Q: What does GGA-PBEsol give for intermetallic CeGa [Cmcm]?
A: The net magnetic moment is 0.46 μB/atom.

Task: estimate the PBEsol+DMFT result for GeTiSe3 [R-3] (pressure: 1.5 GPa).
Answer: largest lasting moment of a d shell in the paramagnet 0.410 μB, largest instantaneous moment of a d shell 1.554 μB and mass enhancement of the quasiparticles 1.439

Task: estimate the HSE result for the cesium aluminum fluoride Cs3AlF6 [I4/mmm].
Answer: lattice constant a 6.489 Å, lattice constant c 9.906 Å, density 4.297 g/cm³ and mean distance to the nearest neighbour 2.158 Å

Q: What does GGA-PBEsol give for intermetallic Co7Ag [Fmm2] (+3% (001) biaxial strain, out-of-plane dimension fixed)?
A: The density of states within about 0.2 eV of the Fermi level is 1.030 states/eV per atom, the spin polarisation near the Fermi level is -69.70 %, the largest spin moment on one atom is 1.689 μB and the mean in-plane stress, positive in tension is 12.39 GPa.

Task: estimate the DSH result for AuPF6 [F-43m].
Answer: computed smallest direct gap 7.053 eV

Q: What does GGA-PBEsol give for the iron manganese silicide FeMn2Si2 [Immm]?
A: The lowest optical phonon at the zone centre (negative if imaginary) is 79.07 cm⁻¹.

Q: What does r²SCAN give for the hafnium oxide Hf4O [Pm-3m]?
A: The density of states within about 0.2 eV of the Fermi level is 0.641 states/eV per atom, the shear modulus (Hill average) is 85.51 GPa, the Young's modulus (Hill average) is 214.6 GPa, the elastic constant C11 is 226.3 GPa, the elastic constant C12 is 105.9 GPa and the elastic constant C44 is 108.2 GPa.

Q: What does GGA-PBEsol give for MgFeIrSn [F-43m]?
A: The formation energy is -0.10 eV/atom.

Task: estimate the WC result for intermetallic HfCr4In3 [P4/mmm].
Answer: density of states within about 0.2 eV of the Fermi level 0.686 states/eV per atom, spin polarisation near the Fermi level -51.27 % and largest spin moment on one atom 2.768 μB

Task: estimate the GFN1-xTB (tight binding) result for In5P2As2Sb [C2].
Answer: bulk modulus 56 GPa

Q: What does evGW0@r2SCAN give for Ag2HgZrS2Te2 [C2]?
A: The computed smallest direct gap is 1.419 eV.

Task: estimate the PET-OMAD-S (machine-learned potential) result for the lithium thallium gallium selenide Li2TlGaSe4 [Aem2].
Answer: shear modulus (Hill average) 13.71 GPa, Young's modulus (Hill average) 35.95 GPa, highest zone-centre vibration of the computed cell 401.3 cm⁻¹, energy relative to the I-4 order 26.47 meV/atom, Poisson's ratio (Hill average) 0.311 and longitudinal speed of sound in a polycrystal 3.158 km/s